Simulation summary

Formula	System	Theory	Remark	Reactive adsorption energy from the gas (negative if exothermic) [eV]
atomic F adsorbed on amorphous SiO2 with 2.1 OSiMe3 and 2.1 OH per nm²	coverage 0.69 per nm², reacted: on 1 Si, CH3 came loose from the slab, and in the surface 1 Si-C bond opened	HSE06-D3//r²SCAN+rVV10	not checked against measurements; one small patch, and a learned potential made the glass; the surface is metastable, as it has a lower form; other products may be lower	-3.00